Computed values

When ReMnB [Fmmm] is calculated with r2SCAN, the density is 12.81 g/cm^3, the ΔE vs. competing phases is -10 meV atom⁻¹, the cohesive energy is 5.98 eV/atom and the density of states at the Fermi energy is 0.35 per eV per atom.
When Ca3Cu3ZnGa [Cmc21] is calculated with r2SCAN, the computed VBM–CBM gap is 0.00 eV.